DFT results

Compound & System & Functional & Remark & ⁹¹Zr hyperfine interaction tensor eigenvalue closest to zero [MHz] & Zirconium-91 principal hyperfine coupling (intermediate in magnitude) [MHz] & Zirconium-91 principal hyperfine coupling (largest in magnitude) [MHz] \\
\hline
monoclinic zirconia & H–O complex (H_i–O_i), charge 0, spin 1/2, about C1 symmetry, nucleus: Zr with 8 O at 2.06 to 2.36 Å, 4.26 Å from the atom with the most spin & DFT-HSE06 & this charge is never the stable one; the isotropic part is numerically unsure by about 3 MHz; the isotropic part lacks core polarization & -2.97 & -3.14 & -9.05 \\